{"compound": "Rb2Sn2O3", "space_group": "R-3m, rhombohedral", "method": "r2SCAN meta-GGA", "mh (∥ ab) [m_e]": 0.24, "hole effective mass along the c axis [m_e]": 0.37}
{"compound": "Mg2NiBr6", "space_group": "C2/m, monoclinic", "method": "r²SCAN+U+rVV10", "mh* (∥ b) [m_e]": 0.57, "hole effective mass at 26° from [101] [m_e]": 14}
{"compound": "GeV3O9", "space_group": "Cc, monoclinic", "method": "r²SCAN+U", "hole band mass in a direction inclined at 5° to [001] [m_e]": 2.9, "mh* (∥ b) [m_e]": 3.3, "m* of holes at 5° from the normal to (100) [m_e]": 19}
{"compound": "Sr2HfS4", "space_group": "P21/m, monoclinic", "method": "r²SCAN+rVV10", "mh* (∥ b) [m_e]": 0.54, "hole effective mass at 8° from [10−1] [m_e]": 3.1, "hole effective mass at 18° from [101] [m_e]": 4.7}
{"compound": "Na2OsO5", "space_group": "Cc, monoclinic", "method": "r2SCAN meta-GGA", "mh* (∥ b) [m_e]": 6.7, "hole band mass in a direction inclined at 4° to [001] [m_e]": 9.5}
{"compound": "KLi2Sb3S6", "space_group": "C2/m, monoclinic", "method": "r2SCAN meta-GGA", "mh* (∥ b) [m_e]": 0.38, "hole effective mass at 3° from the c* axis [m_e]": 2.5, "hole eff. mass (3° from a) [m_e]": 8.1}
{"compound": "C6H11O5N", "space_group": "P1, triclinic", "method": "r²SCAN+rVV10", "hole effective mass at 25° from [10−1] [m_e]": 3.9, "hole effective mass at 17° from [101] [m_e]": 11, "effective mass of holes at 15° to the b-axis [m_e]": 16}
{"compound": "SrAg2TeO6", "space_group": "P21/c, monoclinic", "method": "r2SCAN meta-GGA", "hole effective mass at 8° from [10−1] [m_e]": 0.98, "mh* (∥ b) [m_e]": 4.2, "hole effective mass at 28° from [101] [m_e]": 7.0}
{"compound": "CuAu2F6", "space_group": "C2/c, monoclinic", "method": "r2SCAN meta-GGA", "hole effective mass at 13° from [10−1] [m_e]": 6.1, "hole effective mass at 20° from [101] [m_e]": 14, "mh* (∥ b) [m_e]": 16}
{"compound": "K3VCl6", "space_group": "P21/c, monoclinic", "method": "r²SCAN+U+rVV10", "hole effective mass at 13° from [10−1] [m_e]": 9.8, "mh* (∥ b) [m_e]": 14, "hole effective mass at 23° from the c* axis [m_e]": 23}
{"compound": "Ba3Fe2O5Te", "space_group": "P4/mmm, tetragonal", "method": "r2SCAN meta-GGA", "mh (∥ ab) [m_e]": 0.49}
{"compound": "Ag4IBr2Cl", "space_group": "I-42m, tetragonal", "method": "r²SCAN+rVV10", "mh (∥ ab) [m_e]": 1.4, "hole effective mass along the c axis [m_e]": 1.2}
{"compound": "Ag2SbBS4", "space_group": "Pmn21, orthorhombic", "method": "r2SCAN meta-GGA", "hole effective mass along the c axis [m_e]": 0.66, "mh* (∥ b) [m_e]": 0.74, "mh* (∥ a) [m_e]": 1.3}
{"compound": "Bi2TiO5", "space_group": "Cmc21, orthorhombic", "method": "r2SCAN meta-GGA", "mh* (∥ a) [m_e]": 1.2, "hole effective mass along the c axis [m_e]": 2.5, "mh* (∥ b) [m_e]": 8.5}
{"compound": "C8H8N8O7", "space_group": "P-1, triclinic", "method": "r²SCAN+rVV10", "hole band mass in a direction inclined at 3° to [001] [m_e]": 11, "effective hole mass at 4 degrees from the direction perpendicular to the a–c plane [m_e]": 26}
{"compound": "C16H13FN2O2", "space_group": "P-1, triclinic", "method": "r²SCAN+rVV10", "hole eff. mass (9° from a) [m_e]": 3.0, "effective mass of holes at 6° to the b-axis [m_e]": 7.1}